Computed values

Ba7Sr4Ca [P-3m1], (10-10) surface, 5.8 Å film; PET-MAD-S 1.6 (machine-learned potential); specific surface energy: 0.4 J m⁻²
BaSrCdAs$_2$ [#36], (100) face, 9.0 Å film; r2SCAN; CBM depth below vacuum: 2.8 eV